Simulation summary

MgHg4S5 (No. 119)
functional: HSE
calculated bandgap: 0.96 eV

wolframite-type MnMoO4
functional: r2SCANh
calculated bandgap: 2.24 eV

Ba3(BO3)2 (No. 167)
functional: r²SCAN
calculated bandgap: 4.93 eV

WNiB2 (No. 62)
functional: r²SCAN
calculated bandgap: 0.00 eV

melilite-type Ba2ZnGe2OS6
functional: HSE
calculated bandgap: 3.39 eV

BaY2Si3O10 (No. 11)
functional: HSE
calculated bandgap: 6.67 eV

Al2HfF6 (No. 164)
functional: HSE06+D3
calculated bandgap: 0.00 eV

TiSnO4 (No. 109), nonmagnetic calculation
functional: r²SCAN
calculated bandgap: 2.20 eV

AgZn2F5 (No. 63)
functional: r2SCAN0
calculated bandgap: 4.58 eV

Cd5OS4 (No. 82)
functional: r2SCAN+rVV10
calculated bandgap: 1.07 eV

RbTbZnTe3 (No. 63)
functional: HSE
remark: 4f levels left out
calculated bandgap: 2.04 eV

BaMg5As4 (P-3m1)
functional: r2SCAN+rVV10
calculated bandgap: 1.11 eV

Li4Ni3Ti5O16 (No. 8)
functional: r2SCAN+U
calculated bandgap: 0.42 eV

MgTi5O11 (No. 36)
functional: HSE
calculated bandgap: 3.99 eV

Cu2CdSnSe3S (No. 8)
functional: HSE
calculated bandgap: 0.74 eV

LaSeBr (No. 14)
functional: HSE
calculated bandgap: 3.21 eV